Calculations on CdHfN2 (I-42d) (same cell size and shape as ZnHfN2) with DFT-r2SCAN yield a mean distance to the nearest neighbour of 2.024 Å and a mean distance from the Cd site to its 4 nearest neighbours of 2.140 Å.
Calculations on B2 NiMn (+4.5% uniaxial deformation along [001], cell otherwise fixed) with DFT-r2SCAN yield a mean distance to the nearest neighbour of 2.569 Å, a shortest distance from Ni to its first shell of neighbours of 2.569 Å and a longest distance from Ni to its first shell of neighbours of 2.569 Å.
Calculations on CoAuCu (P3m1) (+3% biaxial strain parallel to (11-20), zero out-of-plane strain) with DFT-r2SCAN yield a mean distance to the nearest neighbour of 2.615 Å, a shortest distance from Cu to its first shell of neighbours of 2.566 Å and a longest distance from Cu to its first shell of neighbours of 2.860 Å.
With DFT-r2SCAN, we obtain for ZnGa2SiN4 (I-42m) (on the lattice of ZnIn2SiN4) a mean distance to the nearest neighbour of 1.929 Å and a mean distance from the Ga site to its 4 nearest neighbours of 2.059 Å.